Calculated properties

| crystal | symmetry | case | theory | remark | result | measured |
|---|---|---|---|---|---|---|
| Li<sub>2</sub>AuF<sub>5</sub> | #63 | - | DFT (PBE) | - | density 4.061 g cm⁻³; average nearest-neighbor distance 1.879 Å; a 4.849 Å; length of lattice vector b 10.56 Å; cell length c 9.770 Å; mean nearest-neighbour (NN) distance of gold for a coordination number of 4 1.969 Å | - |
| Ti<sub>2</sub>NP | #166 | (11-20) surface, thickness t = 9.5 Å | DFT (PBE) | - | average nearest-neighbor distance 2.180 Å; extent of the slab's atomic coordinates along the surface normal 8.656 Å; min. internuclear distance 2.044 Å | - |
| θ-alumina | - | (110) surface, thickness t = 8.6 Å | DFT (PBE) | - | surface energy 1.79 J/m2 | Al2O3 (phase not stated): mean surface energy = 0.905 J/m² (face) |
| SrGaAl | #187 | (11-20) surface, thickness t = 4.4 Å | DFT-LDA | doubtful: it includes the strain energy of another functional's geometry | surface energy 1.05 J/m2 | - |